Calculated properties

Compound & Space group & System & Functional & Remark & Result \\
\hline
BeHg$_3$S$_4$ & P-43m & - & r²SCAN & - & formation enthalpy -0.4 eV/atom \\
ScSiTe$_3$ & P-31m & - & LDA & - & conduction-band effective mass 0.52 m_e \\
Fe$_4$RuCo$_4$Ni & Pm & - & BLYP & - & density of states within about 0.4 eV of the Fermi energy 0.940 states/eV per atom; spin polarization near E$_F$ -27.47 %; largest atomic spin magnetic moment 2.775 Bohr magnetons \\
ScHfPd4Ga2 & P-6m2 & neutral Ga vacancy, 32-atom cell, from the pure elements & r²SCAN & - & formation energy 2.2 eV \\
ordered InTe$_{0.5}$Se$_{0.5}$ & P-3m1 & - & rev-vdW-DF2 & - & volume per atom 33 Å³ per atom \\
Mg$_2$La$_3$Au$_3$Sn & Amm2 & point defect Ga$_{Mg}$, 1/8 substitution & r²SCAN & - & substitution energy -0.1 eV \\
PtNiAgAl$_3$ & P3m1 & point defect Ag$_{i}^{0}$, 24-atom cell, μ$_i$ = μ$_i$(pure element) & r²SCAN & doubtful: a label or description may not fit the structure that was computed & formation energy 1.7 eV \\
Zr$_2$TiNi & P4mm & - & HSE06 & - & calculated bandgap 0.0 eV \\
Ta3B2 & - & (101) film, about 9 Å thick & r²SCAN & - & vacuum work function 3.9 eV \\
2H-tungsten diselenide & P6$_3$/mmc & point defect Lu$_{W}$, 1/8 substitution & PBEsol+SOC & doubtful & total magnetic moment per cell 0.011 Bohr magnetons; largest atomic spin magnetic moment 0.001 Bohr magnetons \\
W$_2$TiVO$_8$ & Imm2 & point defect v$_{O}^{0}$ (site 2 of 4), 36-atom simulation cell & r²SCAN & - & avg. 1NN radial relaxation around the defect (+ outward, − inward) -0.493 Å; maximum host-atom displacement Δr$_{max}$ 0.724 Å \\
CuAlSTe & I2$_1$2$_1$2$_1$ & point defect Sn$_{Al}$, 1/8 substitution & r²SCAN & - & calculated largest energy gap near the Fermi level 0.356 eV; calculated highest occupied to lowest unoccupied eigenvalue gap 0.000 eV \\
double perovskite Ba2MgUO6 & - & F at the O position (FO), sublattice concentration 1/18 & SevenNet-0+D3(BJ) (machine-learned potential) & - & substitution energy -0.9 eV \\
RuB (ruthenium monoboride) & Immm & point defect Fe$_{Ru}$, 6.25% Fe doping & r²SCAN & - & lattice parameter a 2.905 Å; b 4.915 Å; unit cell dimension c 5.684 Å; average bond length at the dopant site (6 nearest neighbors) 2.125 Å; ΔV/V (per-atom volumes) -1.092 % \\
CsPdBr$_3$ (110) surface & C2/c & 6.3 Å thick & N12 & - & CBM depth below vacuum 3.8 eV \\
InRhBr6 & C2 & sheet, 1 layer & rev-vdW-DF2 & - & formation enthalpy -0.8 eV/atom \\
Hf$_2$PtGa$_2$ & C2/m & - & SG4 & - & density of states within about 0.2 eV of the Fermi energy 0.671 states/eV per atom \\
BaCoSeSO$_8$ & Cm & - & WC & - & largest atomic spin magnetic moment 2.550 Bohr magnetons \\
MnB$_2$TiO$_6$ & R-3 & point defect Li$_{i}^{0}$, 40-atom simulation cell & r2SCAN+rVV10 & doubtful: the run may have ended in a false, metastable or unconverged electronic or spin state & calculated highest occupied to lowest unoccupied eigenvalue gap 0.000 eV \\
alpha-thorium tetrachloride (101) surface & - & 11.5 Å thick & r2SCAN+SOC & - & CBM depth below vacuum 4.4 eV \\
Ti$_5$Si$_3$O & P6$_3$/mcm & point defect N$_{i}^{0}$, 36-atom simulation cell & GGA-PBEsol & - & density of states within about 0.4 eV of the Fermi energy 0.512 states/eV per atom \\
Mg$_2$SiO$_4$ (magnesium orthosilicate) & Cmc2$_1$ & point defect Sc$_{Mg}$ (4-fold site), 1/12 substitution & GGA-PBEsol & - & substitution energy 0.8 eV \\
Cu$_2$SnTe$_3$ & Cm & point defect Bi$_{Cu}$, 1/10 substitution & GAM & doubtful: it includes the strain energy of another functional's geometry & substitution energy 1.0 eV \\
ZnInGa3 & P1 & Ag substituting for Zn, 1 in 5 & PET-OMAD-S (machine-learned potential) & - & substitution energy 0.0 eV \\
Mn$_2$Ga & Fmmm & - & GGA-PBEsol & - & density of states within about 0.4 eV of the Fermi energy 0.934 states/eV per atom; spin polarization near E$_F$ 21.92 %; largest atomic spin magnetic moment 2.391 Bohr magnetons \\
Hf$_5$Fe$_2$Au & I4/mcm & point defect V$_{Fe}^{0}$, 32-atom simulation cell & AM05 & - & density of states within about 0.4 eV of the Fermi energy 0.938 states/eV per atom \\
Fe$_5$Al$_4$Si (101) surface & P4/mmm & 11.0 Å thick & GGA-PBEsol & - & E$_{surf}$ 2.7 J/m2 \\
Ti2MnIn & P4/mmm & (110) surface, 8.5 Å film & LDA & doubtful: it includes the strain energy of another functional's geometry & E$_{surf}$ 2.0 J/m2 \\
Cs2CuMnI2Cl4 & Fmmm & - & r2SCAN+rVV10 & - & total magnetic moment per atom 0.4 Bohr magnetons per atom \\
La$_2$AgAu & Pmn2$_1$ & - & SCAN & doubtful: it includes the strain energy of another functional's geometry & formation enthalpy -0.7 eV/atom \\
rocksalt chromium nitride (001) surface & Fm-3m & 18.2 Å thick & HSE03 & not the ground state & largest atomic spin magnetic moment 2.932 Bohr magnetons \\
ordered InP$_{0.5}$Sb$_{0.5}$ (010) surface & P2$_1$/m & 8.3 Å thick & r²SCAN & doubtful & density of states within about 0.2 eV of the Fermi energy 0.371 states/eV per atom \\